Computed values

HfO2 (Pca21), Sc on Hf's site next to Si on Hf's site, charge -2, spin 1/2, about C1 symmetry, nucleus: Sc with 7 O at 2.13 to 2.35 Å, part of the defect, 3.25 Å from the atom with the most spin
functional: PBEsol on HSE06 geometries
remark: transition-metal guests' couplings missed their lab check; the electron may be partly the host's own
scandium-45 isotropic hyperfine constant: 5.54 MHz
axial ⁴⁵Sc HFC parameter b (A∥ = A_iso + 2b): 1.46 MHz

pristine Ru(0001) slab, band of the wag of CH2 bonded to C and three Ru (one mode per cell) at the reacting site before the step ZnEt* → Zn* + Et* (earlier: ZnEt2 dissociates at its bond to Et), supercell cross-section 1.0 nm²
functional: r2SCAN+rVV10
remark: such values missed their lab check in r2SCAN+rVV10
ν̃_harm: 1384 cm^-1
ν̃_harm with H replaced by ²H: 1045 cm^-1